Crystal, Symmetry, Case, Functional, Remark, Result
Mg8Ag6Sn, R-3, "(0001) surface, 11.2 Å film", DFT-r2SCAN, doubtful, density of states within about 0.2 eV of the Fermi level 0.328 states/eV per atom
Cs2BaSn2Te4, "C2/m, #12", "neutral missing tellurium atom (V_{Te}) (7-fold site), 27-atom cell", DFT-HSE06, -, largest shift of a host atom 0.447 Å
Fe3Co, "C2/m, #12", -, DFT-PBEsol, -, density of states within about 0.4 eV of the Fermi level 0.734 states/eV per atom; spin polarisation near the Fermi level 6.41 %; largest spin moment on one atom 2.583 μB
Ni3Cu2, R-3m, "(10-11) surface, 4.3 Å film", DFT-PBEsol, -, work function 4.8 eV
AcCd2BiO6, R3, -, DFT-HSE06, doubtful, theoretical widest gap near the Fermi level 2.186 eV
TaNbInC, "P-6m2, #187", -, DFT-r2SCAN, -, lattice constant a 3.170 Å; lattice constant c 14.41 Å
CaVF4, "I4_1md, #109", "fluorine-site oxygen (O_{F}) (next to 1 Ca and 2 V), 1 in 16", DFT-PBEsol, -, net spin moment of the cell 11 μB; largest spin moment on one atom 2.330 μB
VPt3Zn2, -, "film, in (110) orientation,, about 8 Å thick ({110} on the underlying tetragonal axes), with Ni for the outermost Pt", DFT-r2SCAN, -, density of states within about 0.2 eV of the Fermi level 0.593 states/eV per atom; spin polarisation near the Fermi level 11.05 %; largest spin moment on one atom 2.350 μB